r²SCAN gives the point defect W$_\text{Ta}^{×}$ (next to 4 Mo, 4 Ta and 6 W) in Ta$_{2}$W$_{3}$Mo$_{3}$ (Pmm2) (periodic cell with 32 atoms) a density of electronic states g(E) within roughly 0.4 eV on either side of the Fermi level of 0.428 states/eV per atom. HISS predicts that a zirconium-for-hafnium substitution in SrHfIr2Al (I-4m2, tetragonal) (1 out of 5) has a density of electronic states g(E) within roughly 0.4 eV on either side of the Fermi level of 0.408 states/eV per atom. revTPSS predicts that the point defect Si$_\text{C}$ (site 3 of 3) in Cu$_{2}$C$_{3}$S$_{3}$ (P$\bar{1}$) (16.7% Si doping) has a density of electronic states g(E) within roughly 0.4 eV on either side of the Fermi level of 0.251 states/eV per atom. HSE06 predicts that a neutral Si interstitial in La2AgSi (P21/m) (32-atom cell) has a density of electronic states g(E) within roughly 0.4 eV on either side of the Fermi level of 0.677 states/eV per atom. r2SCAN+SOC predicts that the point defect Sn$_\text{Au}^{×}$ (next to 1 Au, 1 In and 6 Sn) in PdAu$_{3}$In$_{3}$Sn$_{3}$ (P3m1) (periodic cell with 30 atoms) (remark: doubtful) has a density of electronic states g(E) within roughly 0.4 eV on either side of the Fermi level of 0.356 states/eV per atom. HSE06 predicts that Hg substituting for Zn (next to 12 Zn) in TaZn7 (Fm-3m) (1 in 28) has a density of electronic states g(E) within roughly 0.4 eV on either side of the Fermi level of 0.260 states/eV per atom. rVV10 gives the point defect Cl$_\text{S}$ (next to 3 Ti) in TiMoS$_{2}$Se$_{2}$ (P3m1) (1 out of 8) a density of electronic states g(E) within roughly 0.4 eV on either side of the Fermi level of 0.358 states/eV per atom. vdW-DF2 predicts that S substituting for O in Ba4In2O (P21/m) (1 in 4) has a density of electronic states g(E) within roughly 0.4 eV on either side of the Fermi level of 0.765 states/eV per atom. AM05 gives the point defect V$_\text{Ni}^{×}$ in Mo$_{6}$PtNi (P4/mmm) (periodic cell with 32 atoms) a density of electronic states g(E) within roughly 0.4 eV on either side of the Fermi level of 0.925 states/eV per atom. r²SCAN gives a neutral Nb vacancy in Ta2NbC3 (P-3m1) (48-atom cell) a density of electronic states g(E) within roughly 0.4 eV on either side of the Fermi level of 0.294 states/eV per atom. LAK gives the point defect Si$_\text{C}^{×}$ in Ti$_{4}$SiC$_{2}$Sb (P$\bar{6}$m2) (periodic cell with 32 atoms) a density of electronic states g(E) within roughly 0.4 eV on either side of the Fermi level of 0.466 states/eV per atom. r²SCAN gives the point defect Si$_\text{Ga}$ (5-fold site) in La$_{2}$Cu$_{4}$Ga$_{3}$Sn (C222) (1 out of 9) a density of electronic states g(E) within roughly 0.4 eV on either side of the Fermi level of 0.464 states/eV per atom.